{"compound": "Ga3 Mg5", "space_group": "Pnma", "method": "DFT (r2SCAN)", "hyperbolic bandwidth [eV]": 0.00, "C*": 0.00, "perceptual lightness L*": 92, "redness (a*)": 0.00, "yellowness (b*)": 0.00, "plasma energy (minimum over polarisation directions) [eV]": 4.69}